PbSi7C8 (P-4m2)
functional: DFT-PBEsol
remark: doubtful
harmonic average of the effective mass of holes over crystal directions: 0.803 m_0

tetragonal NaBeP (P4/nmm)
functional: DFT-PBEsol
harmonic average of the effective mass of holes over crystal directions: 0.360 m_0
VRH shear modulus G: 38.08 GPa
E_Hill: 92.25 GPa
elastic constant C11: 137.3 GPa
elastic constant C12: 22.80 GPa

rhombohedral CsLi2RhCl6 (R-3)
functional: vdW-DF3-opt2
remark: doubtful
harmonic average of the effective mass of holes over crystal directions: 3.384 m_0

Mg3Cd2ZnTe6 (P-4m2)
functional: DFT-r2SCAN
harmonic average of the effective mass of holes over crystal directions: 0.345 m_0

tetragonal LaScO2S (P4mm)
functional: DFT-r2SCAN
harmonic average of the effective mass of holes over crystal directions: 0.922 m_0

tetragonal YAgS2 (P-42_1m)
functional: rev-vdW-DF2
harmonic average of the effective mass of holes over crystal directions: 0.659 m_0

Li2PbSe3 (Imm2)
functional: SG4
remark: doubtful
harmonic average of the effective mass of holes over crystal directions: 0.372 m_0

MgCdZn2Se4 (Amm2)
functional: DFT (LDA)
harmonic average of the effective mass of holes over crystal directions: 0.263 m_0

tetragonal Sr4PbTe5 (I4/m)
functional: SOGGA11
remark: doubtful
harmonic average of the effective mass of holes over crystal directions: 0.438 m_0

trigonal SrCa2N2 (P-3m1)
functional: AM05
harmonic average of the effective mass of holes over crystal directions: 1.437 m_0

triclinic BaCuO4 (P-1)
functional: MS0
remark: doubtful
harmonic average of the effective mass of holes over crystal directions: 2.739 m_0

cubic Cs2SnH6 (Fm-3m)
functional: r2SCAN+SOC
harmonic average of the effective mass of holes over crystal directions: 1.468 m_0

monoclinic Ga2Si2O7 (C2/m)
functional: DFT-PBEsol
harmonic average of the effective mass of holes over crystal directions: 1.540 m_0
VRH shear modulus G: 60.82 GPa
E_Hill: 164.4 GPa
Poisson's ratio (Hill): 0.351
longitudinal sound velocity vl (polycrystalline): 7.704 km/s

NaBaAgSnSe4 (I-4)
functional: PBEsol+SOC
harmonic average of the effective mass of holes over crystal directions: 0.899 m_0

monoclinic Ca4PBiCl2 (P2/m)
functional: r2SCAN+D3(BJ)-ATM
harmonic average of the effective mass of holes over crystal directions: 0.441 m_0
ω_max(Γ) of the simulation cell: 266.4 cm-1

tetragonal In2Al2Sb3As (P-4m2)
functional: DFT-r2SCAN
harmonic average of the effective mass of holes over crystal directions: 0.130 m_0

orthorhombic K2Li2TeSe (Pmc2_1)
functional: r2SCAN+rVV10
harmonic average of the effective mass of holes over crystal directions: 0.721 m_0
mixing energy relative to KLiTe and KLiSe in the Pnma structure: 15.07 meV atom⁻¹

monoclinic La2ScSbTe6 (Cm)
functional: HSE06+D3(BJ)
remark: doubtful
harmonic average of the effective mass of holes over crystal directions: 0.534 m_0

trigonal Cd2MnI6 (P-31m)
functional: DFT (LDA)
remark: doubtful
harmonic average of the effective mass of holes over crystal directions: 0.791 m_0

orthorhombic Al3B2As5 (Imm2)
functional: DFT-r2SCAN
harmonic average of the effective mass of holes over crystal directions: 0.228 m_0

orthorhombic LuTaO4 (Cmc2_1)
functional: DFT-r2SCAN
harmonic average of the effective mass of holes over crystal directions: 1.861 m_0

trigonal Ba2SrS3 (P-3m1)
functional: MS0
harmonic average of the effective mass of holes over crystal directions: 0.644 m_0

LiNaAg2I4 (I-42m)
functional: r2SCAN+rVV10
harmonic average of the effective mass of holes over crystal directions: 0.725 m_0
mixing energy relative to LiAg3I4 and LiNa3I4 in the I-42m structure: 5.237 meV atom⁻¹

rhombohedral CaSc2ZrO6 (R3)
functional: DFT (LDA)
harmonic average of the effective mass of holes over crystal directions: 2.257 m_0